First-principles data

Formula  Symmetry  System  Theory  Remark  Highest-frequency Γ mode without LO–TO splitting [cm⁻¹]
CuIn  P6$_3$/mmc, No. 194  +3% strain along [1$\bar{1}$00], no Poisson relaxation  DFT-LDA  without LO-TO splitting  258
Sc$_3$Zn$_2$In  P4/mmm, No. 123  -  DFT (PBEsol)  without LO-TO splitting  220